DFT results

Task: estimate the HSE result for the point defect Fe_i in 2H-WSe2 (remark: a lower state may be missing; less sure for a partly filled d or f shell; a charge may not be stable; this method missed its lab check).
Answer: transition level above valence band (+2/+1) 0.02 eV and transition level below conduction band (+2/+1) 1.49 eV

Q: What does GGA-PBEsol give for the band of the symmetric C-H stretch of CH2 bonded to C and Zn (one mode per cell) at the reacting site after the step O-H* + ZnEt2 → O-ZnEt* + C2H6 on hydroxylated monoclinic HfO2(-111) slab carrying 2.3 bridging and 2.3 terminal OH groups per square nanometer (simulation cell of 1.3 nm²) (remark: such values missed their lab check in r2SCAN+rVV10; the product may have lower forms)?
A: The harmonic wavenumber is 2953 cm-1.

Q: What does r²SCAN on r²SCAN+rVV10 geometries give for a C atom (in C2H5; bonded to 3 H and C, and to W of the surface; one of 2 alike) of reacted AlEt3 (split into C2H5Al (on W) and 2 × C2H5 (on W)) on adsorbate-free W (110) facet (adsorbed at a surface density of 0.88 × 10¹⁴ per cm²) (remark: other products may be lower)?
A: The Bader charge of C (ground state) is -0.02 e, the Bader charge of C (with the core hole, counting its charge) is -1.09 e, the adsorbate's gain of Bader electrons with the core hole (which overstates the charge transfer) is 0.64 and the range of the initial-state C 1s shifts over the like atoms (highest less lowest) is 0.09 eV.

Q: What does r²SCAN give for an O atom (neighbours Ga at 1.91 Å (which has 3 O), Zn at 1.92 Å (4 O), Zn at 1.94 Å (3 O), Zn at 2.09 Å (4 O); 2.81 Å from the defect) at an O vacancy (charge +1; the missing O was bonded to 1 In, 1 Ga and 1 Zn; nearest metals Ga at 1.6 Å, Zn at 2.4 Å, In at 3.3 Å, Zn at 3.3 Å and Zn at 3.4 Å) in amorphous InGaZnO4 of low density (5.24 g/cm³) (remark: not checked against measurements; a learned potential made the glass; this form is never the stable one in HSE06)?
A: The isotropic ¹⁷O hyperfine coupling is -66.9 MHz, the principal ¹⁷O hyperfine value (smallest in size) is -54.2 MHz, the principal ¹⁷O hyperfine value (middle in size) is -54.4 MHz and the principal ¹⁷O hyperfine value (largest in size) is -92.0 MHz.

Q: What does r²SCAN + T-matrix and Boltzmann transport give for In on B's site in zinc-blende BP [F-43m] (neutral) (remark: this method missed its lab check; rough, as it's largely extrapolated to long waves)?
A: The lattice thermal conductivity at 300 K (1e21 defects/cm³) is 38.0 W/(m K).

Task: estimate the r²SCAN with semicore states result for an O atom (bonded to 2 In and 1 Ga at 1.80 to 2.22 Å) in amorphous In-Ga oxide (In:Ga = 1:1) (defect-free, quenched sample 4) (remark: such values missed their lab check; a learned potential made the glass).
Answer: quadrupole coupling C_Q of ¹⁷O 4.72 MHz

Q: What does r²SCAN-D4//ωB97X-D3(BJ) give for the gas-phase dissociative ionization e⁻ + IrCp(NMe3) → Ir(NMe3)⁺ (rearranged) + Cp + 2 e⁻ (remark: not checked against measurements)?
A: The thermochemical threshold energy at 0 K is 9.16 eV.

Task: estimate the r²SCAN+rVV10 result for Mg-substituted wurtzite ZnO (25% of all cation sites) with neighboring c-plane cation layers filled one by one (Zn36Mg12O48 periodic cell, no epitaxial constraint, relaxed lattice, free of domain walls) (remark: not checked against measurements).
Answer: elastic constant C11 210 GPa, elastic constant C12 127 GPa, elastic constant C13 111 GPa, elastic constant C33 203 GPa and elastic constant C44 41 GPa

Q: What does ωB97M-V//ωB97X-D3(BJ) give for the silyl-transfer reaction AlH(CH3)2 + SiH2Cl2 → Al(SiHCl2)(CH3)2 + H2 in the gas phase (remark: not checked against measurements)?
A: The reaction enthalpy at 298 K is 11.7 kJ/mol, the Gibbs energy of reaction at 100 °C and 1 bar is 21.0 kJ/mol, the Gibbs energy of reaction at 200 °C and 1 bar is 24.1 kJ/mol, the Gibbs energy of reaction at 300 °C and 1 bar is 27.1 kJ/mol and the Gibbs energy of reaction at 400 °C and 1 bar is 29.9 kJ/mol.

Q: What does r²SCAN give for the molecular O2 interstitial defect in amorphous InZnO (In/Zn = 5/1) (averaged over sites neighbouring voids) (remark: a learned potential made the glass; not checked against measurements, and a related check on crystals missed)?
A: The effective correlation energy U is 0.31 eV.

Task: estimate the ωB97X-D3(BJ) result for gaseous Si(iPr)Cl2 (name: dichloro(isopropyl)silicon).
Answer: zero-point energy 2.671 eV

Q: What does DD-RSH-CAM give for Er on In's site in zinc-blende InP [F-43m]?
A: The only stable charge is 0.00 e.

Task: estimate the r²SCAN+rVV10 result for adsorbed CF3COOH on the O-terminated TiN(111) surface, where O fully occupies the next N layer and every third O carries one H (molecularly adsorbed at 1.08 per nm²) (remark: an idealized termination).
Answer: shortest hydrogen bond (O-H···O, from the adsorbate's H to the acceptor) 1.51 Å, largest change in O-H bond length on adsorption 0.064 Å, largest change in C-O bond length on adsorption -0.029 Å and largest change in C-F bond length on adsorption 0.013 Å

Q: What does HSE06-D3//r²SCAN+rVV10 give for Mo(NMe2)4 adsorbed on amorphous Al2O3 with 7.2 OH per nm² (molecularly adsorbed at 0.90 per nm²) (remark: not checked against measurements; one small patch, and a learned potential made the glass; the surface is metastable, as it has a lower form; at best metastable, as a reacted form is lower in r2SCAN+rVV10)?
A: The adsorption energy (negative if bound) is -1.41 eV.

Q: What does r²SCAN + T-matrix and Boltzmann transport give for the point defect Pt_C in 3C-SiC [F-43m] (charge state +2, free-carrier scattering neglected, defect concentration 1 × 10²⁰ cm⁻³) (remark: this method missed its lab check on dopants that give free carriers; the defect's scattering is probably a little low)?
A: The lattice thermal conductivity at 300 K (free paths limited by boundaries to 20 nm) is 29.5 W/(m K), the lattice thermal conductivity at 300 K (free paths limited by boundaries to 100 nm) is 65.0 W/(m K) and the lattice thermal conductivity at 300 K (free paths limited by boundaries to 1000 nm) is 105 W/(m K).

Q: What does r²SCAN give for an O vacancy near the interface of HfO2/SiO2 on Si(001) (1.1 Å into the amorphous HfO2 from interface 2, the first interface of SiO2 with HfO2, total charge +1, reaction: H in the O vacancy → the vacancy + H on a nearby anion) (remark: one path at one site in one model; the products have a lower arrangement; not checked against measurements)?
A: The reverse barrier is 0.42 eV and the reaction energy (final less initial state) is 2.71 eV.

Task: estimate the harmonic transition-state theory on RPBE//rev-vdW-DF2 result for H loss from CH3CH(CH3)OH* to give CH3CH(CH3)O* and H* on Si-terminated C49-TiSi2(021) (a axis shortest, b axis longest).
Answer: log10 of the forward rate constant in s⁻¹ (200 °C) 5.8, log10 of the forward rate constant in s⁻¹ (300 °C) 6.9, log10 of the forward rate constant in s⁻¹ (400 °C) 7.7, log10 of the backward rate constant in s⁻¹ (300 °C, per site at unit coverages) -2.1 and log10 of the reaction probability per collision from the gas (300 °C) -9.7

Task: estimate the r²SCAN result for the (307)/[010] STGB in C11b MoSi2 (remark: not checked against measurements).
Answer: grain boundary energy 1.71 J/m² and excess volume per area 0.16 Å

Task: estimate the CCSD(T)//ωB97X-D3(BJ) result for the reaction of Rh(CH2CHCH2)(CO)2 with HI to form RhI(CO)2 and CH3CHCH2 in the gas phase (remark: the same calculation in ωB97M-V missed its lab check on activation energies; its basis overbinds saddles with such heavy atoms, so the barrier is probably too low).
Answer: transition-state enthalpy at 298 K (relative to the separated reactants, singlet path, step 1 of 2) 2.6 kJ/mol

Q: What does r²SCAN give for a Zn atom (bonded to 4 O; to 5 O without the defect; 3.80 Å from the defect) at an O vacancy (charge 0; the missing O was bonded to 3 Ga; nearest metals Ga at 1.6 Å, Ga at 1.6 Å, Ga at 2.3 Å, Ga at 3.3 Å and Ga at 3.7 Å) in a-Ga-Zn-O (cation ratio Ga:Zn = 5:1) (remark: not checked against measurements; a learned potential made the glass; with the core hole its sign may differ)?
A: The initial-state Zn 1s binding-energy shift (relative to its element's mean in the defect-free film) is 0.04 eV and the initial-state Zn 1s binding-energy shift (relative to the same atom without the defect) is 0.28 eV.

Q: What does ωB97M-V/C-PCM//B3LYP-D4 give for the aqueous Si(OH)F2-CH2SiH3 + OH⁻ reaction (Si-C bond broken, SiC or SiCO cluster model) (1 M etchant, 3 more waters treated explicitly, associative channel) (remark: this method missed its lab check)?
A: The Gibbs energy of the reactant complex relative to the separated reactants (25 °C) is -32.5 kJ/mol, the Gibbs energy of the first transition state relative to the separated reactants (Si-O forms and 2 H transfers, 25 °C) is 21.8 kJ/mol, the Gibbs energy of the intermediate relative to the separated reactants (adduct, 25 °C) is -43.6 kJ/mol, the Gibbs energy of the second transition state relative to the separated reactants (Si-C breaks and H transfer, 25 °C) is 79.5 kJ/mol and the Gibbs energy of the product complex relative to the separated reactants (25 °C) is -115.2 kJ/mol.

Task: estimate the rev-vdW-DF2 with HSE06 band edges result for the point defect C_i in zinc blende GaP [F-43m] (each chemical potential set to the energy per atom of the pure element) (remark: a lower state may be missing; not checked against measurements).
Answer: formation energy with Fermi level in mid gap 4.76 eV and most stable charge with Fermi level in mid gap 0.00 e

Q: What does PBEsol + Landauer transport give for the hcp Ru(0001) / about 15 Å of melt-quenched TaN / hcp Ru(0001) junction (the lowest in energy of 3 small samples, listed from the bottom up, close-packed rows parallel) (remark: the same calculation in r2SCAN missed its lab check on sharp joins of pure metals; a learned potential made the glass)?
A: The specific resistance is 6.87 fΩ m², the mean electron reflection probability is 92.0 % and the Landauer conductance per area is 0.1339 ×10¹⁵ S/m².

Task: estimate the LAK result for La3HfSb5 [P6_3/mcm] (r2SCAN-relaxed structure) (remark: without dispersion, so weakly bound layers or chains may lie too far apart).
Answer: mean Fermi velocity 7.65 ×10⁵ m/s